Simulation summary

TaW₂Mo in C2/m, C2/m site ordering, fraction of unlike pairs = 67% by DFT-LDA (remark: doubtful: it includes the strain energy of another functional's geometry) → ΔE relative to the C2/m ordered structure (44% unlike pairs) -8.287 meV per atom